DFT results

Task: estimate the HSE06 + SOC result for p-type transport in BaCeO3 in #74.
Answer: 300 K Seebeck coefficient when doped to 1e+18 carriers per cubic centimeter 545 uV/K, 300 K Seebeck coefficient when doped to 1e+19 carriers per cubic centimeter 350 uV/K, 300 K Seebeck coefficient when doped to 1e+20 carriers per cubic centimeter 184 uV/K and 300 K Seebeck coefficient when doped to 1e+21 carriers per cubic centimeter 92 uV/K

Task: estimate the r2SCAN + SOC result for free carriers (electrons) in mullite-type Bi2Ga4O9.
Answer: 300 K Seebeck coefficient when doped to 1e+18 carriers per cubic centimeter -464 uV/K, 300 K Seebeck coefficient when doped to 1e+19 carriers per cubic centimeter -269 uV/K, 300 K Seebeck coefficient when doped to 1e+20 carriers per cubic centimeter -105 uV/K and 300 K Seebeck coefficient when doped to 1e+21 carriers per cubic centimeter -31 uV/K

Q: What does r2SCAN + SOC give for free carriers (electrons) in Ba3Te2Se in #71?
A: The 300 K Seebeck coefficient when doped to 1e+18 carriers per cubic centimeter is -493 uV/K, the 300 K Seebeck coefficient when doped to 1e+19 carriers per cubic centimeter is -298 uV/K, the 300 K Seebeck coefficient when doped to 1e+20 carriers per cubic centimeter is -124 uV/K and the 300 K Seebeck coefficient when doped to 1e+21 carriers per cubic centimeter is -31 uV/K.

Task: estimate the HSE06 + SOC result for free carriers (electrons) in Dion–Jacobson RbCa2Ta3O10.
Answer: 300 K Seebeck coefficient when doped to 1e+18 carriers per cubic centimeter -431 uV/K, 300 K Seebeck coefficient when doped to 1e+19 carriers per cubic centimeter -232 uV/K and 300 K Seebeck coefficient when doped to 1e+20 carriers per cubic centimeter -57 uV/K

Q: What does r2SCAN + SOC give for p-type transport in La3YO6 in #148 (remark: The holes are so heavy that they may hop rather than move in bands, which the calculation assumes)?
A: The 300 K Seebeck coefficient when doped to 1e+18 carriers per cubic centimeter is 785 uV/K, the 300 K Seebeck coefficient when doped to 1e+19 carriers per cubic centimeter is 587 uV/K, the 300 K Seebeck coefficient when doped to 1e+20 carriers per cubic centimeter is 389 uV/K and the 300 K Seebeck coefficient when doped to 1e+21 carriers per cubic centimeter is 190 uV/K.

Task: estimate the r2SCAN + SOC result for electrons in rock-salt PbTe in Fm-3m (remark: The undoped crystal's own electrons and holes change the coefficient by 10 μV/K or more up to 10¹⁸ per cm³ at 300 K, up to 10¹⁹ at 600 K and up to 10¹⁹ at 900 K, and the second set's often at heavier doping and lower temperature too. Those values hang on the gap, and on giving electrons and holes the same relaxation time. r2SCAN usually makes a gap too narrow. HSE06 gives these bands a gap of 0.20 eV).
Answer: 300 K Seebeck coefficient when doped to 1e+18 carriers per cubic centimeter -211 uV/K, 300 K Seebeck coefficient when doped to 1e+19 carriers per cubic centimeter -95 uV/K and 300 K Seebeck coefficient when doped to 1e+20 carriers per cubic centimeter -43 uV/K

Q: What does HSE06 + SOC give for free carriers (electrons) in Sr2AuSb in #225?
A: The 300 K Seebeck coefficient when doped to 1e+18 carriers per cubic centimeter is -459 uV/K, the 300 K Seebeck coefficient when doped to 1e+19 carriers per cubic centimeter is -275 uV/K, the 300 K Seebeck coefficient when doped to 1e+20 carriers per cubic centimeter is -153 uV/K and the 300 K Seebeck coefficient when doped to 1e+21 carriers per cubic centimeter is -70 uV/K.

Q: What does HSE06 give for holes in Sc2(SeO3)2(SeO4) in P21/c (remark: The holes are so heavy that they may hop rather than move in bands, which the calculation assumes)?
A: The 300 K Seebeck coefficient when doped to 1e+18 carriers per cubic centimeter is 697 uV/K, the 300 K Seebeck coefficient when doped to 1e+19 carriers per cubic centimeter is 499 uV/K, the 300 K Seebeck coefficient when doped to 1e+20 carriers per cubic centimeter is 300 uV/K and the 300 K Seebeck coefficient when doped to 1e+21 carriers per cubic centimeter is 104 uV/K.